Within r2SCAN, KCdZn2(BO3)2F [P-31c] is found to have a field gradient Vzz (Zn) of 8.65 ×10²¹ V/m², a field gradient's asymmetry (Zn) of 0.00, a quadrupole coupling size (Zn) of 25.5 MHz, a highest NQR line (Zn) of 7.66 MHz, a field gradient Vzz (B) of 2.61 ×10²¹ V/m² and a field gradient's asymmetry (B) of 0.00.